DFT results

monoclinic I2OTa (#12), F-for-O substitution (FO) by r2SCAN+rVV10 with HSE06 band edges => (0/+) thermodynamic transition level above the valence band edge 1.63 eV, (0/+) thermodynamic transition level below the conduction band edge 0.05 eV